DFT results

| Crystal | Case | Theory | Remark | Result |
|---|---|---|---|---|
| vacant O site near the boundary between non-crystalline SiO2 and non-crystalline InGaZnO4 (model 2) | at a depth of 2.1 Å in amorphous InGaZnO4 from interface 2, with 1 Ga, 2 In and 1 Zn nearest neighbors | HSE06 hybrid DFT | one site in one model; one charge is only metastable; not converged with the cell's size; a charge may be bound only by the small cell; a lower structure may be missing; this method missed its lab check; includes rebonding | vertical level above valence band of amorphous InGaZnO4 (charge +1 to +2) 2.06 eV; relaxation energy after the vertical transition (charge +1 to +2) 2.16 eV; mass-weighted displacement ΔQ between the charge states (+2/+1) 18.7 amu^½ Å |
| an O vacancy near the interface of amorphous HfO2 on amorphous InGaZnO4 | 2.7 Å into the amorphous InGaZnO4 from interface 1, at a site bonded to 1 Ga + 1 In + 1 Zn | HSE06 hybrid DFT | one site in one model; a metastable level; the glass itself may hold the carrier; this method missed its lab check; includes rebonding | vertical level above valence band of amorphous InGaZnO4 (charge +1 to 0) 3.37 eV; relaxation energy after the vertical transition (charge +1 to 0) 0.91 eV; vertical level above valence band of amorphous InGaZnO4 (charge 0 to +1) 1.19 eV; relaxation energy after the vertical transition (charge 0 to +1) 1.27 eV; mass-weighted displacement ΔQ between the charge states (+1/0) 8.6 amu^½ Å |
| an O vacancy near the interface of amorphous Al2O3 on amorphous InGaZnO4 | 1.2 Å into the amorphous Al2O3 from interface 1, at a site bonded to 2 Al + 1 Ga | HSE06 hybrid DFT | one site in one model; one charge is only metastable; includes a wider rearrangement of the stack; not converged with the cell's size; a lower structure may be missing; this method missed its lab check; includes rebonding | vertical level above valence band of amorphous InGaZnO4 (charge +1 to +2) 0.65 eV; relaxation energy after the vertical transition (charge +1 to +2) 3.43 eV; mass-weighted displacement ΔQ between the charge states (+2/+1) 30.7 amu^½ Å |